Computed values

Formula & Case & Theory & Remark & Result \\
\hline
H/Ru(0001) (1 ML, fcc hollow) & surface Ru atom (bonded to 3 H and 9 Ru, and to C of the adsorbate; 0.2 Å above the adsorbate-free surface's top heavy atom) beside intact adsorbed CH3, θ = 0.99 nm⁻² & r²SCAN ΔSCF on r²SCAN+rVV10 geometries & at best metastable, as a reacted form is lower & core-level Ru 3d5/2 binding energy (from the Fermi level, calibrated to one measured line) 279.89 eV; core-level Ru 3d5/2 binding-energy shift (relative to the substrate's own line) -0.10 eV; initial-state part of the Ru 3d5/2 shift (relative to the substrate's own line) -0.12 eV; final-state (screening) part of the Ru 3d5/2 shift (relative to the substrate's own line) 0.02 eV \\
clean (110)-oriented RuAl surface & surface Ru atom (bonded to 6 Al and 4 Ru, and to O of the adsorbate; level with the adsorbate-free surface's top heavy atom) beside intact adsorbed phenol, θ = 1.00 nm⁻² & r²SCAN ΔSCF on r²SCAN+rVV10 geometries & its lab check passed, but had no case like this; its calibration, in a metal, may not carry over & core-level Ru 3d5/2 binding energy (from the Fermi level, calibrated to one measured line) 278.60 eV \\
bare Mo(110) & Ru atom (bonded to 5 O, and to 2 Mo of the surface) of intact adsorbed Ru(acac)3, coverage 0.65 per nm² & PBEsol ΔSCF on r²SCAN+rVV10 geometries & its lab check passed, but had no case like this; partly dissociated, with a bond stretched by over 18%; its calibration, in a metal, may not carry over; at best metastable, as a reacted form is lower; less sure for a transition metal in a compound & core-level Ru 3d5/2 binding energy (from the Fermi level, calibrated to one measured line) 280.23 eV \\
Pt(111), with a quarter layer of O in fcc hollows (2×2) & Ru atom (in C9H9O3Ru; bonded to 7 C, and to Pt of the surface) of the adsorbed product of the step Ru(dmbd)(CO)3 → C9H9O3Ru* + H* (Ru(dmbd)(CO)3 dissociates at a C-H bond of one of the diene's methyls; dmbd = 2,3-dimethylbutadiene), coverage 0.94 per nm² & PBEsol ΔSCF on r²SCAN+rVV10 geometries & its lab check passed, but had no case like this; the program warned about the relaxation's electronic state; its calibration, in a metal, may not carry over; the product may have lower forms; less sure for a transition metal in a compound & core-level Ru 3d5/2 binding energy (from the Fermi level, calibrated to one measured line) 280.41 eV \\
W(110) slab with a p(2×1) array of O adatoms in threefold-coordinated hollows (½ monolayer) & Ru atom (in O2Ru; bonded to 2 O, and to 3 W of the surface) of reacted RuO4 (split into O2Ru (on W) and 2 × O (on W)), θ = 0.88 nm⁻² & r²SCAN ΔSCF on r²SCAN+rVV10 geometries & its lab check passed, but had no case like this; its calibration, in a metal, may not carry over; other products may be lower; less sure for a transition metal in a compound & core-level Ru 3d5/2 binding energy (from the Fermi level, calibrated to one measured line) 279.11 eV \\
bare monoclinic HfO2(001) & Ru atom (bonded to 4 O, and to O of the surface) of intact adsorbed RuO4, coverage 0.95 per nm² & PBEsol ΔSCF on r²SCAN+rVV10 geometries & its lab check passed, but had no case like this; the surface is metastable, as it has a lower form; its calibration, in a metal, may not carry over; a bond of the surface opens; less sure, as electrons probably drifted into a level that the hole pulls down; functionals disagree widely; less sure for a transition metal in a compound & core-level Ru 3d5/2 binding energy (from the vacuum level of the adsorbate-free surface, calibrated to one measured line) 290.65 eV \\